Simulation summary

MS-B86bl gives Hf2TeSe [Pc] a theoretical band gap of 0.00 eV.
HSE06+D3 gives ScSBr [C2/m] a theoretical band gap of 3.30 eV.
HISS gives HfTa2W3C6 [P4/mmm] a theoretical band gap of 0.00 eV.
DFT (LDA) gives Al3PSb2 [Imm2] a theoretical band gap of 0.81 eV.
DFT-HSE06 gives BaPdCdGa [R3m] (+2% uniaxial strain along [0001]) a theoretical band gap of 0.00 eV.
In experiments on HZnOF (Pna21), the optical gap is 3.25 eV (298 K, indirect transition assumed in Tauc analysis, UV-Vis Tauc plot). DFT-HSE06 predicts that HZnOF [Pnma] has a theoretical band gap of 4.76 eV.
HISS gives NbW3 [Immm] (under 4 GPa) a theoretical band gap of 0.00 eV.
DFT-HSE06 gives fluorite-type CoSi2 a theoretical band gap of 0.00 eV.